Task: estimate the r2SCAN result for Mg$_3$NiAlMo$_6$N$_{12}$(2$\bar{1}$$\bar{1}$3) surface [P312].
Answer: surface energy γ 2.42 J m-2

Q: What does r2SCAN give for ZrWN$_2$(012) surface [Pnma]?
A: The surface energy γ is 2.20 J m-2.

Q: What does r2SCAN give for ZrNb$_2$Fe$_4$Co(10$\bar{1}$4) surface [R3m]?
A: The surface energy γ is 2.54 J m-2.

Task: estimate the r2SCAN result for LiMg$_3$Co$_4$Mn$_8$S$_{16}$(001) surface [P$\bar{4}$m2].
Answer: surface energy γ 1.02 J m-2

Task: estimate the r2SCAN result for Cr$_2$FeP$_3$(210) surface [Pnma].
Answer: surface energy γ 1.80 J m-2

Task: estimate the r2SCAN result for Ba$_3$Tc$_2$O$_7$(001) surface [I4/mmm].
Answer: surface energy γ 0.46 J m-2

Q: What does r2SCAN give for NaSiBO$_4$(0001) surface [P6$_3$] (remark: may be polar)?
A: The surface energy γ is 1.17 J m-2.

Q: What does r2SCAN give for MgFe$_2$Ir$_4$Al(101) surface [I4$_1$/amd]?
A: The surface energy γ is 2.60 J m-2.

Q: What does r2SCAN+rVV10 give for TlPb$_2$BiSe$_4$(110) surface [P4/mmm]?
A: The surface energy γ is 0.35 J m-2.

Q: What does r2SCAN+rVV10 give for the (130) surface of Mn2TeCl2 [Ibam]?
A: The surface energy γ is 0.32 J m-2.

Task: estimate the r2SCAN result for WMnB(111) surface [Fmmm].
Answer: surface energy γ 2.62 J m-2

Task: estimate the PBEsol result for the (103) surface of FeRhAl2 [P4/mmm].
Answer: surface energy γ 2.48 J m-2

Task: estimate the r2SCAN result for orthorhombic-I hafnium dioxide(211) surface.
Answer: surface energy γ 1.37 J m-2

Task: estimate the PBEsol result for UTi(110) surface [Pmma].
Answer: surface energy γ 2.31 J m-2

Q: What does r2SCAN give for the (111) surface of BaCr2S5 [Fd-3m]?
A: The surface energy γ is 0.34 J m-2.

Task: estimate the r2SCAN result for SrCo$_5$P$_3$(001) surface [Cmcm].
Answer: surface energy γ 1.58 J m-2

Task: estimate the r2SCAN result for TiMoN$_2$(10$\bar{1}$1) surface [P6$_3$/mmc].
Answer: surface energy γ 1.15 J m-2

Q: What does r2SCAN give for ScFe$_2$Ge(0001) surface [P6$_3$/mmc]?
A: The surface energy γ is 1.29 J m-2.

Q: What does r2SCAN give for TaCo$_6$Ga(110) surface [Fm$\bar{3}$m]?
A: The surface energy γ is 2.40 J m-2.

Q: What does r2SCAN give for NiPd$_2$Zn(100) surface [Fm$\bar{3}$m]?
A: The surface energy γ is 1.55 J m-2.

Q: What does r2SCAN give for Hf$_9$Zn$_7$(210) surface [Pm$\bar{3}$m]?
A: The surface energy γ is 2.00 J m-2.

Task: estimate the r2SCAN+rVV10 result for Tl$_3$In$_2$O$_5$(OH)$_5$(150) surface [Pmn2$_1$].
Answer: surface energy γ 0.96 J m-2

Task: estimate the r2SCAN result for a (100) slab of AGS (AgGaS$_2$) [P2$_1$/c].
Answer: surface energy γ 0.32 J m-2

Task: estimate the r2SCAN result for BeMoN$_2$(0001) surface [R3m] (remark: may be polar).
Answer: surface energy γ 2.27 J m-2